DFT results

Within HSE, a neutral Sn vacancy (4-fold site) in PdAu3In3Sn3 (P3m1) (30-atom cell, from the pure elements) (remark: doubtful: it includes the strain energy of another functional's geometry) is found to have a defect formation energy of 1.08 eV.
Neutral Al_Pd in AlPdSr₂ (R3m) (28-atom supercell, referenced to the pure elements) was studied in HSE (remark: doubtful: it includes the strain energy of another functional's geometry), where its defect formation energy equals 1.41 eV.
Within HSE, neutral Va_Pt (12-fold site) in CuPt₅P (P4/mmm) (28-atom supercell, referenced to the pure elements) (remark: doubtful: it includes the strain energy of another functional's geometry) is found to have a defect formation energy of 1.37 eV.
Neutral Va_Sc in Ga₃Rh₂RuSc₃ (P-62m) (27-atom supercell, referenced to the pure elements) was studied in r²SCAN, where its defect formation energy equals 3.29 eV.
A neutral Si vacancy (next to 1 Ge and 3 Si) in Sn6GeSi3 (P1) (30-atom cell, from the pure elements) was studied in HSE (remark: doubtful: it includes the strain energy of another functional's geometry), where its defect formation energy equals 1.81 eV.
Within PET-OMat-S (machine-learned potential), neutral Va_Zn in a sheet of ZnBr₂ (36-atom supercell, Zn-rich conditions) is found to have a defect formation energy of 3.97 eV.
Within r2SCAN+D3(BJ)-ATM, a neutral S vacancy (site 3 of 4) in TaNb2WS8 (Imm2) (24-atom cell, from the pure elements) is found to have a defect formation energy of 2.56 eV.
Within GGA-PBEsol, a neutral Cu vacancy (site 5 of 6) in Pt2Cu3 (Pm) (30-atom cell, Cu-rich) is found to have a defect formation energy of 1.48 eV.
Within GGA-PBEsol, neutral Va_Hg (site 1 of 7) in Hg₇Se₃Te₄ (Cm) (42-atom supercell, referenced to the pure elements) is found to have a defect formation energy of 1.56 eV.
A neutral Si vacancy (site 1 of 5) in Zr2Ti6Si7Ge (Cm) (32-atom cell, from the pure elements) was studied in DFT-LDA (remark: doubtful: it includes the strain energy of another functional's geometry), where its defect formation energy equals 3.04 eV.
Neutral S_Se (site 1 of 2) in Zn₅CdS₄Se₂ (Pm) (24-atom supercell, referenced to the pure elements) was studied in BEEF-vdW, where its defect formation energy equals -0.22 eV.
Neutral Sb_Ga (site 2 of 2) in ordered Ga₀.₅Al₀.₅Sb (P-4m2) (48-atom supercell, referenced to the pure elements) was studied in HSE (remark: doubtful: it includes the strain energy of another functional's geometry), where its defect formation energy equals 2.34 eV.
A neutral P-on-Al antisite (6-fold site) in Ba5Al5P (P-6m2) (44-atom cell, from the pure elements) was studied in PET-OMat-S (machine-learned potential), where its defect formation energy equals -0.40 eV.
Neutral Va_Zr in Ga₂Pd₄ZrSc (P-6m2) (32-atom supercell, referenced to the pure elements) was studied in r2SCAN+SOC (remark: doubtful: it includes the strain energy of another functional's geometry), where its defect formation energy equals 3.36 eV.
Neutral Sn_Si (site 2 of 2) in SnGe₉Si₂ (Cm) (36-atom supercell, referenced to the pure elements) was studied in DFT-LDA (remark: doubtful: it includes the strain energy of another functional's geometry), where its defect formation energy equals 0.03 eV.
Within PET-OMat-S (machine-learned potential), a neutral vanadium antisite on the Hf site (next to 12 Fe, 1 Hf and 3 V) in Fe₈VHf₃ (R3m) (36-atom supercell, referenced to the pure elements) is found to have a defect formation energy of 0.86 eV.
Within PET-OMat-S+D3(BJ) (machine-learned potential), neutral Va_Cd (site 3 of 3) in ordered CdS₀.₆Se₀.₄ (C2) (30-atom supercell, referenced to the pure elements) is found to have a defect formation energy of 3.82 eV.
Within PET-MAD-S 1.6 (machine-learned potential), neutral Seᵢ in Zn₅CdSeTe₅ (Cm) (36-atom supercell, referenced to the pure elements) is found to have a defect formation energy of 1.07 eV.
Neutral Ptᵢ in Pd₈Pt₄Ba (C2/m) (26-atom supercell, referenced to the pure elements) was studied in GGA-PBEsol, where its defect formation energy equals 2.04 eV.
Within DFT-LDA, neutral Se_Sb (site 1 of 2) in Sc₅Sb₄Se (Immm) (30-atom supercell, referenced to the pure elements) (remark: doubtful: it includes the strain energy of another functional's geometry) is found to have a defect formation energy of -1.05 eV.
Within MACE-MPA-0 (machine-learned potential), a neutral Pd-on-Au antisite in PdAuO2 (P63/mmc) (32-atom cell, from the pure elements) is found to have a defect formation energy of 0.01 eV.
Within GGA-PBEsol, neutral Nᵢ in MoCrCN (P-3m1) (32-atom supercell, referenced to the pure elements) is found to have a defect formation energy of 3.70 eV.
Neutral Pt_In in InZnPt₂Sr (I-4m2) (25-atom supercell, referenced to the pure elements) was studied in r2SCAN+SOC (remark: doubtful: it includes the strain energy of another functional's geometry), where its defect formation energy equals 0.75 eV.
Within r²SCAN, neutral Va_Pb (site 2 of 3) in Pb₃MgS₃Se (P1) (32-atom supercell, referenced to the pure elements) is found to have a defect formation energy of 2.52 eV.